Simulation summary

According to PW91, Pd4Te5S3 (space group R3) (remark: doubtful: it includes the strain energy of another functional's geometry) has a ΔE_f of -0.19 eV atom⁻¹.

According to DFT (LDA), rammelsbergite (NiAs₂) (remark: doubtful) has a DOS near E_F (about ±0.2 eV) of 0.365 states/eV per atom.

According to PBE+D3(BJ), a Sb_Sn center in 1T-SnSe₂ (space group P3̄m1) (1 out of 9) has a calculated energy separation between the highest filled and lowest empty states of 0.000 eV.

At the DFT-PBE level, the (100) surface of TiO2(B) (space group C2/m) (11.8 Å film) shows a valence band maximum below the vacuum level of 7.51 eV. In experiments on TiO2 (anatase, I41/amd), the ionisation energy is 7.3 eV (valence band maximum relative to vacuum).

According to rev-vdW-DF2, a two-dimensional structure of NiSO (space group R3m) (layer count 1) (remark: doubtful) has a valence band maximum below the vacuum level of 5.73 eV.

At the HSE06@PBE level, the (100) surface of Al3P2As (space group I-4m2) (3.9 Å film) shows a calculated bandgap energy of 2.82 eV.

At the revPBE+D3 level, the (110) surface of CsCl-type CsI (space group Pm-3m) (13.2 Å film) shows an electron affinity (EA) of 1.38 eV. In experiments on CsI (Pm-3m), the electron affinity is 0.1 eV.

According to DFT-r2SCAN, InAl₂N₃(112̄0) (space group P3m1) (8.1 Å thick) has an E_surf of 1.75 J/m^2.

According to DFT-PBE, Ti₂ZrVGe₂Si₆ (space group C222) (remark: doubtful: it includes the strain energy of another functional's geometry) has a ΔH_mix relative to TiVGeSi₃ (C222) and TiZrGeSi₃ (C222) of 11.32 meV/atom.

At the DFT-PBE level, Li₂FeTe₂ (space group P4̄m2) (remark: not the ground state) shows a largest atomic spin magnetic moment of 3.177 μB.

At the DFT-PBE level, Cd3Hg2S4Se (space group R3m) shows a lattice constant a of 4.249 angstrom and a lattice parameter c of 51.96 angstrom.

At the DFT-PBEsol level, perovskite YCrO₃(100) (11.1 Å thick) (remark: not the ground state) shows a valence band maximum below the vacuum level of 3.91 eV.

According to DFT-r2SCAN, a neutral V_O center (site 3 of 3) in Ge₃SiO₈ (space group Immm) (relative to the pure elements, supercell of 36 atoms) has an energy of formation of 5.07 eV.

According to MACE-MPA-0 (machine-learned potential), In substituting for Si (site 1 of 2) in HfZrSi2O8 (space group I-4) (1 in 4) has a substitutional energy of 5.73 eV.

At the revPBE level, RuIr(112̄0) (space group R3̄m) (5.4 Å thick) shows a DOS near E_F (about ±0.2 eV) of 1.268 states/eV per atom.

At the DFT-PBEsol level, Sr₂HfTiO₆ (space group I4/m) shows a static dielectric constant κ of 57.7. In the lab, SrHf0.5Ti0.5O3 (alloy) shows a static permittivity of 62.8 (epitaxial film, grown at 750 °C).